DFT (PBEsol) run on orthorhombic Sn8AuNi in C222, no. 21, (010) surface plane, 11.4 Å thin film finished: computed bandgap energy = 0.00 eV